| crystal | space group | theory | result |
|---|---|---|---|
| Ca2Pd9Sn3 | Cmcm | r²SCAN | Ca 3d PDOS at E_F (states/eV/Ca atom) 0.21; Pd 4d PDOS at E_F (states/eV/Pd atom) 0.28; Sn 5s PDOS at E_F (states/eV/Sn atom) 0.069; Sn 5p PDOS at E_F (states/eV/Sn atom) 0.57 |
| KLi2SnF8 | P-1 | r²SCAN | hole effective mass at 14 degrees from the crystallographic a direction 12 m_e; hole effective mass m_h* at 23° from [010] 50 m_e |
| NiCu4Sn | Pmmn | r²SCAN | ρλ along the worst axis 10.2 ×10⁻¹⁶ Ω m² |
| MnNbVO6 | Pca21 | r2SCAN+U | conduction-band effective mass along a 2.6 m_e; electron effective mass along c 2.9 m_e |
| LaMg4Cu2 | P42/mnm | r²SCAN | mean Bader charge on lanthanum atoms 1.30 e; mean Bader charge on magnesium atoms 1.25 e; mean Bader charge on copper atoms -3.16 e |
| La4N2Se2S | C2/m | r²SCAN | energy offset between the first and second valence bands 0.52 eV |
| Mg5RhPt6 | Immm | r²SCAN | ρλ along the worst axis 29.6 ×10⁻¹⁶ Ω m² |
| La8Ga2Al | C2/m | r²SCAN | volume-specific absorption cross-section σ_abs/V of a small sphere in H₂O (400–700 nm) 15 μm²/μm³; volume-specific absorption cross-section σ_abs/V of a small sphere in H₂O (700–1350 nm) 3.8 μm²/μm³ |
| V3Cr2Ru3 | Immm | r²SCAN | DOS(E_F) 0.76 per eV per atom |
| SrZn5 | P6/mmm | r²SCAN | unscreened Drude plasma frequency ħω_p 6.05 eV; smallest eigenvalue of the unscreened plasma frequency tensor 5.66 eV; lowest plasmon energy 11.60 eV; negative of the ratio of the real to the imaginary part of the permittivity at 633 nm 0.20; solar absorptance of an opaque sample 32 %; visible transmittance T_vis at a film thickness of 10 nm 16 % |
| LiBiP2O7 | P21 | r²SCAN | Bi 6s PDOS per atom integrated over occupied states 1.9; band center ε_6s − E_VBM of occupied Bi states -7.65 eV; Bi 6p PDOS per atom integrated over occupied states 1.2; band center ε_6p − E_VBM of occupied Bi states -4.47 eV; P 3p PDOS per atom integrated over occupied states 1.1; band center ε_3p − E_VBM of occupied P states -5.36 eV |
| ZrCo3B2 | R-3m | r²SCAN | unscreened Drude plasma frequency ħω_p 3.17 eV; smallest eigenvalue of the unscreened plasma frequency tensor 2.32 eV; lowest plasmon energy 22.07 eV; negative of the ratio of the real to the imaginary part of the permittivity at 633 nm 0.09; solar absorptance of an opaque sample 42 %; visible transmittance T_vis at a film thickness of 10 nm 20 % |